First-principles data

MgLaPd₂Al (space group I4̄m2, No. 119) was studied in DFT-PBEsol, where its C33 equals 123.2 GPa, its C44 equals 22.87 GPa, its directionally averaged bare plasma frequency equals 4.721 eV, its intraband plasma frequency ωp (E ∥ ab) equals 5.084 eV, its ħω_p,c equals 3.896 eV and its direction-averaged ρλ equals 12.74 10⁻¹⁶ Ω m².